First-principles data

r²SCAN predicts that the (10-10) surface of hcp Pd (P63/mmc, #194) (4.7 Å thin film) has a WF of 5.23 eV. In the lab, Pd (Fm-3m) shows a work function of 5 eV (polycrystal, outgassed and annealed at high temperature in high vacuum).
DFT-LDA predicts that the (100) surface of orthorhombic ordered MoAs0.5P0.5 (Pmn21, #31) (9.9 Å thin film) has a WF of 4.48 eV.
GGA-PBEsol gives In substituting for Pt in a sheet of PtSe2 (25% In) a WF of 5.53 eV.
r²SCAN gives a (111)-oriented film of Al (approximately 9 Å thick, with In on the outermost Al sites) a WF of 3.76 eV.